Simulation summary

## orthorhombic NbFe₄B₂ [Cmmm]
MACE-MPA-0 (machine-learned potential) results
remark: doubtful: it relaxed to a cell whose proportions differ from the given one's by over 8%
lowest optical phonon frequency at Γ (imaginary shown as negative): 147.6 cm⁻¹